Calculated properties

* AuYOS [R$\bar{3}$m, No. 166]: DFT (LDA) DOS near E$_F$ (about ±0.2 eV) 0.204 states/eV per atom
* TaZr$_3$C [Pm$\bar{3}$m, No. 221]: DFT (r2SCAN) DOS near E$_F$ (about ±0.2 eV) 0.905 states/eV per atom
* ZnLu$_2$Sb [Amm2, No. 38]: r2SCAN-L DOS near E$_F$ (about ±0.2 eV) 0.583 states/eV per atom, mean Fermi velocity ⟨v$_F$⟩ 4.073 10⁵ m/s
* Cd$_2$CaGeSi [I4mm, No. 107], same cell size and shape as CaAg$_2$GeSi: DFT-PBEsol DOS near E$_F$ (about ±0.2 eV) 0.393 states/eV per atom, orientationally averaged unscreened plasma frequency 4.743 eV, ħω_p,ab 4.563 eV, Drude ħω_p (c-axis component) 5.083 eV, direction-averaged resistivity scaling figure of merit (ρ$_{0λ}$) 14.88 10⁻¹⁶ Ω m², resistivity–mean free path product in the basal plane 17.98 10⁻¹⁶ Ω m²
* SnZn$_2$Hf$_3$ [P4/mmm, No. 123]: optB88-vdW DOS near E$_F$ (about ±0.2 eV) 0.744 states/eV per atom
* Ta3Mo [Immm]: PBEsol+SOC DOS near E$_F$ (about ±0.2 eV) 0.949 states/eV per atom
* MoHfS$_3$Te [P3m1, No. 156], same cell size and shape as TiMoS$_3$Te: revTPSS DOS near E$_F$ (about ±0.2 eV) 0.287 states/eV per atom
* HfCuAl [P-6m2]: optB88-vdW DOS near E$_F$ (about ±0.2 eV) 0.581 states/eV per atom
* hexagonal Pd$_2$Si: MS1 DOS near E$_F$ (about ±0.2 eV) 0.189 states/eV per atom
* In$_2$Ru [Fddd, No. 70], pressurized to 3 GPa: DFT (r2SCAN) DOS near E$_F$ (about ±0.2 eV) 0.113 states/eV per atom
* Si$_4$C$_3$Ge [P$\bar{4}$3m, No. 215], pressurized to 16 GPa: TASK DOS near E$_F$ (about ±0.2 eV) 0.128 states/eV per atom
* SnNbTiC [P6$_3$mc, No. 186], same cell size and shape as TiNbGaC: DFT-PBEsol DOS near E$_F$ (about ±0.2 eV) 0.472 states/eV per atom
* Zr6Zn2P [P-62m]: r2SCAN+D3(BJ) DOS near E$_F$ (about ±0.2 eV) 1.187 states/eV per atom
* CuRhZrSc [F$\bar{4}$3m, No. 216], pressurized to 12 GPa: DFT-PBEsol DOS near E$_F$ (about ±0.2 eV) 0.702 states/eV per atom, mean Fermi velocity ⟨v$_F$⟩ 4.155 10⁵ m/s
* Rh$_3$Cr [Pm$\bar{3}$m, No. 221]: DFT (r2SCAN) DOS near E$_F$ (about ±0.2 eV) 0.973 states/eV per atom, mean Fermi velocity ⟨v$_F$⟩ 5.064 10⁵ m/s, spin polarisation near the Fermi level 22.69 %, maximum local spin moment 2.809 Bohr magnetons
* W$_2$GeSi$_3$ [C2, No. 5]: DFT-PBEsol DOS near E$_F$ (about ±0.2 eV) 0.358 states/eV per atom, polycrystalline shear modulus in the Voigt-Reuss-Hill approximation 113.4 GPa, polycrystalline Young's modulus (Hill) 290.4 GPa, orientationally averaged unscreened plasma frequency 3.152 eV, direction-averaged resistivity scaling figure of merit (ρ$_{0λ}$) 21.75 10⁻¹⁶ Ω m², Poisson's ratio from the Hill-averaged bulk and shear moduli 0.280
* Li$_2$MgSbS$_4$ [I$\bar{4}$2m, No. 121]: vdW-DF3-opt1 DOS near E$_F$ (about ±0.2 eV) 0.418 states/eV per atom
* InMg$_2$Y$_3$ [P4/mmm, No. 123], same cell size and shape as Y$_3$Ag$_2$In: DFT (r2SCAN) DOS near E$_F$ (about ±0.2 eV) 0.911 states/eV per atom, orientationally averaged unscreened plasma frequency 3.274 eV, ħω_p,ab 3.419 eV, Drude ħω_p (c-axis component) 2.962 eV, direction-averaged resistivity scaling figure of merit (ρ$_{0λ}$) 16.42 10⁻¹⁶ Ω m², resistivity–mean free path product in the basal plane 14.89 10⁻¹⁶ Ω m²
* NbW [Cmmm]: AM05 DOS near E$_F$ (about ±0.2 eV) 0.624 states/eV per atom, mean Fermi velocity ⟨v$_F$⟩ 7.562 10⁵ m/s, orientationally averaged unscreened plasma frequency 8.181 eV, direction-averaged resistivity scaling figure of merit (ρ$_{0λ}$) 6.724 10⁻¹⁶ Ω m²
* rock-salt InAs [Fm$\bar{3}$m, No. 225], -1.5% uniaxial strain parallel to [110]: DFT-PBEsol DOS near E$_F$ (about ±0.2 eV) 0.552 states/eV per atom, mean Fermi velocity ⟨v$_F$⟩ 8.498 10⁵ m/s, elastic strain energy 1.267 meV per atom, longitudinal stress in uniaxial tension (+) or compression (−) -1.160 GPa
* GaCu$_2$Ge$_3$ [P$\bar{4}$m2, No. 115]: DFT (r2SCAN) DOS near E$_F$ (about ±0.2 eV) 0.242 states/eV per atom, orientationally averaged unscreened plasma frequency 7.459 eV, ħω_p,ab 7.366 eV, Drude ħω_p (c-axis component) 7.641 eV, direction-averaged resistivity scaling figure of merit (ρ$_{0λ}$) 9.550 10⁻¹⁶ Ω m², resistivity–mean free path product in the basal plane 9.506 10⁻¹⁶ Ω m²
* In$_2$Au [I4/mcm, No. 140]: DFT-PBEsol DOS near E$_F$ (about ±0.2 eV) 0.365 states/eV per atom
* BiTl$_4$Sb$_3$ [I4/mmm, No. 139]: DFT (LDA) DOS near E$_F$ (about ±0.2 eV) 0.524 states/eV per atom
* Cd$_3$SeC$_3$ [P$\bar{6}$m2, No. 187]: HISS DOS near E$_F$ (about ±0.2 eV) 0.201 states/eV per atom